DFT results

Formula, Space group, Case, Functional, Result
Ni2CuAl4, R3m, "neutral V_Al center (site 1 of 4), 28-atom supercell", r²SCAN, "near-Fermi-level density of states (DOS, window half-width ≈ 0.4 eV) 0.490 states/eV per atom"
beta1-Cu3Al, Fm-3m, "Cd substituting for Al, 1 in 8", HSE, "near-Fermi-level density of states (DOS, window half-width ≈ 0.4 eV) 0.218 states/eV per atom"
PdAu3Al, C2/m, -, OFR2, "near-Fermi-level density of states (DOS, window half-width ≈ 0.4 eV) 0.307 states/eV per atom"
HfTi2VN4, P4mm, "Se substituting for N (next to 1 Hf and 5 Ti), 1 in 16", HISS, "near-Fermi-level density of states (DOS, window half-width ≈ 0.4 eV) 0.113 states/eV per atom; electron spin polarization in an energy window around E_F -24.08 %; total spin moment per cell 10.74 Bohr magnetons; max. atomic spin moment m_s 2.157 Bohr magnetons"